| Crystal | Space group | Method | Remark | Result |
|---|---|---|---|---|
| Be5Pt | #216 | DFT-r2SCAN | - | electronic contribution to the dielectric constant 20.3; ε_ion 11.0; refractive index 4.50; optical anisotropy Δn 0.000; reflectance in the transparent region below the gap 0.405; clamped-ion polarisability 10.9 Å³ per formula unit |
| RuGaO4 | #14 | r2SCAN and PBEsol+U | - | electronic contribution to the dielectric constant 11.8; ε_ion 18.4; refractive index 3.43; optical anisotropy Δn 0.537; reflectance in the transparent region below the gap 0.301; clamped-ion polarisability 11.6 Å³ per formula unit |
| MnUO4 (manganese uranate) | #74 | r2SCAN+U and HSE06 | - | electronic contribution to the dielectric constant 5.05; ε_ion 10.9; refractive index 2.25; optical anisotropy Δn 0.278; reflectance in the transparent region below the gap 0.147; clamped-ion polarisability 10.7 Å³ per formula unit |
| RbHf2(PO4)3 | R-3c | DFT-r2SCAN | - | electronic contribution to the dielectric constant 2.80; ε_ion 6.01; refractive index 1.67; optical anisotropy Δn 0.029; reflectance in the transparent region below the gap 0.064; clamped-ion polarisability 23.7 Å³ per formula unit |
| Ti2MnNiO6 | #146 | r2SCAN+U and HSE06 | - | electronic contribution to the dielectric constant 5.13; ε_ion 14.2; refractive index 2.27; optical anisotropy Δn 0.162; reflectance in the transparent region below the gap 0.150; clamped-ion polarisability 14.5 Å³ per formula unit |
| K2PdF4 (potassium tetrafluoropalladate(II)) | #12 | DFT-HSE06 | - | electronic contribution to the dielectric constant 2.18; refractive index 1.48; optical anisotropy Δn 0.095; reflectance in the transparent region below the gap 0.037; clamped-ion polarisability 8.09 Å³ per formula unit |
| MgV5O12 | P1 | DFT-HSE06 | - | electronic contribution to the dielectric constant 4.29; refractive index 2.07; optical anisotropy Δn 0.168; reflectance in the transparent region below the gap 0.122; clamped-ion polarisability 30.1 Å³ per formula unit |
| HfTaP3O12 | #161 | DFT-r2SCAN | - | electronic contribution to the dielectric constant 2.93; ε_ion 6.16; refractive index 1.71; optical anisotropy Δn 0.028; reflectance in the transparent region below the gap 0.069; clamped-ion polarisability 23.4 Å³ per formula unit |
| double perovskite BiYBa2O6 | #225 | DFT-HSE06 | - | electronic contribution to the dielectric constant 4.05; refractive index 2.01; optical anisotropy Δn 0.000; reflectance in the transparent region below the gap 0.113; clamped-ion polarisability 19.2 Å³ per formula unit |
| SnCdAg2S4 | #7 | DFT-HSE06 | - | electronic contribution to the dielectric constant 5.89; refractive index 2.43; optical anisotropy Δn 0.044; reflectance in the transparent region below the gap 0.173; clamped-ion polarisability 28.7 Å³ per formula unit |
| ZnTa2N4 | Fd-3m | DFT-r2SCAN | has imaginary modes | electronic contribution to the dielectric constant 11.0; refractive index 3.32; optical anisotropy Δn 0.000; reflectance in the transparent region below the gap 0.289; clamped-ion polarisability 15.3 Å³ per formula unit; maximum polar LO phonon wavenumber 627 cm-1 |
| InSrAsO | #186 | DFT-HSE06 | - | electronic contribution to the dielectric constant 6.69; refractive index 2.59; optical anisotropy Δn 0.545; reflectance in the transparent region below the gap 0.196; clamped-ion polarisability 14.5 Å³ per formula unit |
| Co(AsF6)2 (cobalt(II) hexafluoroarsenate) | #2 | DFT-HSE06 | - | electronic contribution to the dielectric constant 2.14; refractive index 1.46; optical anisotropy Δn 0.013; reflectance in the transparent region below the gap 0.036; clamped-ion polarisability 11.6 Å³ per formula unit |
| AgIn5S8 | F-43m | DFT-r2SCAN | - | electronic contribution to the dielectric constant 7.06; ε_ion 6.09; refractive index 2.66; optical anisotropy Δn 0.000; reflectance in the transparent region below the gap 0.205; clamped-ion polarisability 51.4 Å³ per formula unit |
| Mg2NiH4 | C2/c | DFT-HSE06 | - | electronic contribution to the dielectric constant 6.37; refractive index 2.52; optical anisotropy Δn 0.016; reflectance in the transparent region below the gap 0.187; clamped-ion polarisability 10.2 Å³ per formula unit |
| tavorite lithium cobalt fluorosulfate | - | DFT-HSE06 | - | electronic contribution to the dielectric constant 2.55; refractive index 1.60; optical anisotropy Δn 0.039; reflectance in the transparent region below the gap 0.053; clamped-ion polarisability 7.20 Å³ per formula unit |
| MgH2P2O6·4H2O | #2 | DFT-HSE06 | - | electronic contribution to the dielectric constant 2.33; refractive index 1.52; optical anisotropy Δn 0.046; reflectance in the transparent region below the gap 0.043; clamped-ion polarisability 15.2 Å³ per formula unit |
| AuFeSr2O6 | #12 | DFT-HSE06 | - | electronic contribution to the dielectric constant 7.67; refractive index 2.77; optical anisotropy Δn 0.043; reflectance in the transparent region below the gap 0.220; clamped-ion polarisability 20.3 Å³ per formula unit |
| Ba4AsPO | Cmcm | r2SCAN and r2SCAN+rVV10 | has imaginary modes | electronic contribution to the dielectric constant 7.49; refractive index 2.74; optical anisotropy Δn 0.092; reflectance in the transparent region below the gap 0.216; clamped-ion polarisability 36.5 Å³ per formula unit; maximum polar LO phonon wavenumber 311 cm-1 |
| Y2IrO6 | P42/mnm | r2SCAN and HSE06 | - | electronic contribution to the dielectric constant 5.58; ε_ion 16.4; refractive index 2.36; optical anisotropy Δn 0.029; reflectance in the transparent region below the gap 0.164; clamped-ion polarisability 17.5 Å³ per formula unit |
| Lu2(CN2)3 | R32 | DFT-r2SCAN | - | electronic contribution to the dielectric constant 3.65; ε_ion 4.90; refractive index 1.91; optical anisotropy Δn 0.588; reflectance in the transparent region below the gap 0.098; clamped-ion polarisability 18.7 Å³ per formula unit |
| PdAg2P2O7 | #15 | DFT-HSE06 | - | electronic contribution to the dielectric constant 3.27; refractive index 1.81; optical anisotropy Δn 0.046; reflectance in the transparent region below the gap 0.083; clamped-ion polarisability 17.1 Å³ per formula unit |
| Cd5OS4 | #119 | DFT-r2SCAN | - | electronic contribution to the dielectric constant 5.72; ε_ion 4.17; refractive index 2.39; optical anisotropy Δn 0.029; reflectance in the transparent region below the gap 0.168; clamped-ion polarisability 33.8 Å³ per formula unit |
| C2H10As2N2O4 | #15 | DFT-HSE06 | - | electronic contribution to the dielectric constant 2.78; refractive index 1.67; optical anisotropy Δn 0.098; reflectance in the transparent region below the gap 0.062; clamped-ion polarisability 17.1 Å³ per formula unit |
| Ag2CrO4 | Pnma | DFT-r2SCAN | - | electronic contribution to the dielectric constant 6.24; ε_ion 5.40; refractive index 2.50; optical anisotropy Δn 0.111; reflectance in the transparent region below the gap 0.183; clamped-ion polarisability 14.6 Å³ per formula unit |
| BaO10 | #124 | DFT-PBEsol | - | electronic contribution to the dielectric constant 5.49; ε_ion 7.37; refractive index 2.34; optical anisotropy Δn 0.329; reflectance in the transparent region below the gap 0.161; clamped-ion polarisability 23.3 Å³ per formula unit |
| Cu3LaS3 | #162 | DFT-r2SCAN | - | electronic contribution to the dielectric constant 8.85; ε_ion 6.19; refractive index 2.98; optical anisotropy Δn 0.188; reflectance in the transparent region below the gap 0.247; clamped-ion polarisability 22.7 Å³ per formula unit |
| In3SbSe6 | #11 | DFT-HSE06 | - | electronic contribution to the dielectric constant 11.8; refractive index 3.44; optical anisotropy Δn 0.526; reflectance in the transparent region below the gap 0.302; clamped-ion polarisability 48.2 Å³ per formula unit |
| HgMgS2 | #8 | DFT-HSE06 | - | electronic contribution to the dielectric constant 5.28; refractive index 2.30; optical anisotropy Δn 0.057; reflectance in the transparent region below the gap 0.155; clamped-ion polarisability 13.6 Å³ per formula unit |
| Bi2MgF12 | P-1 | r2SCAN and r2SCAN+rVV10 | - | electronic contribution to the dielectric constant 2.45; ε_ion 3.22; refractive index 1.57; optical anisotropy Δn 0.009; reflectance in the transparent region below the gap 0.049; clamped-ion polarisability 15.4 Å³ per formula unit |
| Bi2La4S9 | #62 | DFT-HSE06 | - | electronic contribution to the dielectric constant 8.12; refractive index 2.85; optical anisotropy Δn 0.046; reflectance in the transparent region below the gap 0.231; clamped-ion polarisability 62.1 Å³ per formula unit |
| Zr3In2OF12 | #166 | DFT-r2SCAN | - | electronic contribution to the dielectric constant 3.16; ε_ion 21.5; refractive index 1.78; optical anisotropy Δn 0.002; reflectance in the transparent region below the gap 0.078; clamped-ion polarisability 25.7 Å³ per formula unit |